Calculated properties

β-Si3N4(0001) with 6.0 NH2 and 6.0 NH per nm², band of the wag of NH2 bonded to Si (one mode per cell) at the reacting site before the step N-H* + N-Hf(NH2)3* → (N)2Hf(NH2)2* + NH3 (earlier: HfCl4 binds at N-H and loses Cl as HCl, then NH3 replaces the grafted group's Cl with NH2, releasing HCl (three times)), 1.5 nm² cell; PBEsol (remark: not checked against measurements; less sure, as it couples to atoms that were held; rough, from few k-points); in-plane IR intensity per cell (x + y): 310 km/mol
alpha-cristobalite SiO2 (101) surface carrying 4.9 × 10¹⁴ single silanols/cm², band of the bend of OH bonded to Si (one mode per cell) at the reacting site after the step O-H* + Hf(OEt)4 → O-Hf(OEt)3* + EtOH, computational cell 1.6 nm² in area; PBEsol (remark: not checked against measurements; the product may have lower forms); IR band intensity per simulation cell (electric field along the surface normal): 0.0 km/mol
amorphous InGaZnO4 surface carrying 6.9 × 10¹⁴ OH/cm², band of the O-H stretch of OH bonded to Ga (2 modes per cell) at the reacting site before the step O-H* + O-AlCl2* → (O)2AlCl* + HCl (earlier: AlCl3 monomer binds at O-H and loses Cl as HCl), computational cell 1.2 nm² in area; PBEsol (remark: not checked against measurements; one small patch, and a learned potential made the glass; other bonds also changed, which the equation doesn't show; rough, from few k-points); in-plane IR intensity per cell (x + y): 95 km/mol
H-terminated Si(100)-(2×1) (one H per dimer atom), band of the antisymmetric C-H stretch of CH3 bonded to O (mixed with the symmetric C-H stretch of CH3 bonded to C; 2 modes per cell) at the reacting site after the step Si-H* + Hf(MeCp)2Me(OMe) → Si-Hf(MeCp)2(OMe)* + CH4, computational cell 1.2 nm² in area; rev-vdW-DF2 (remark: not checked against measurements; the product may have lower forms); IR band intensity per simulation cell (electric field along the surface normal): 12 km/mol